Calculated properties

Cu2In2SeS3 (C2), interstitial H atom, under the most favorable growth conditions for the defect by r2SCAN with HSE06 band edges (remark: further charges may be stable) -> defect formation energy at the valence band maximum (q = +1) 0.84 eV, defect formation energy at the valence band maximum (q = -1) 2.97 eV
aluminum nitride (AlN), Ge substitutional on Al next to an interstitial H atom by HSE -> pair binding energy (energy released on pairing) for p-type limit, E_F = E_v -0.51 eV, pair binding energy (energy released on pairing) for E_F = E_v + E_g/2 -0.30 eV, pair binding energy (energy released on pairing) for n-type limit, E_F = E_c -0.11 eV, pair binding energy (energy released on pairing) for neutral pair from neutral constituents 3.41 eV
Cd2TeSe (I-42d), Te-on-Cd antisite defect by r2SCAN+rVV10 with HSE06 band edges -> zero-phonon line for electron capture in charge state +1 0.85 eV, lattice relaxation energy for electron capture by the +1 charge state 0.45 eV, avg. phonon energy (e⁻ capture at q = +1) 14 meV, classical CC-diagram barrier to nonradiative electron trapping by a defect of charge +1 0.09 eV, luminescence band maximum for radiative capture of an electron by the defect with charge +1 0.40 eV, FWHM at 300 K of the luminescence from electron capture by a centre of charge +1 0.37 eV
intermetallic CrAl2(001) (Pnma), outermost layer Al, subsurface Cr by r²SCAN -> sphere-integrated magnetisation of the outermost chromium atoms 3.47 μB